* Ge dangling bond (backed by two Si and one Ge) with added OH near the interface of SiO2 on relaxed Si0.5Ge0.5(001), 0.9 Å from interface 1 on the Si0.5Ge0.5 side: HISS (remark: one site in one model; the site was built around H, so may be tight; a lower structure may be missing; not checked against measurements) passivation reaction energy (negative if exothermic) exchanging atoms with O2 molecules and H2 molecules (Fermi level at mid-gap of Si0.5Ge0.5) -3.70 eV, passivation reaction energy (negative if exothermic) from H2O, releasing 1/2 H2 (Fermi level at mid-gap of Si0.5Ge0.5) -0.94 eV
* Si_2O≡Si• dangling bond with added OH, near the HfSiO4/Si(001) interface, 0.7 Å beneath the top (001) surface of Si in contact with HfSiO4, interface 1: HISS (remark: one site in one model; the site was built around H, so may be tight; a lower structure may be missing; not checked against measurements) passivation reaction energy (negative if exothermic) exchanging atoms with O2 molecules and H2 molecules (Fermi level at mid-gap of Si) -4.79 eV, passivation reaction energy (negative if exothermic) from H2O, releasing 1/2 H2 (Fermi level at mid-gap of Si) -2.04 eV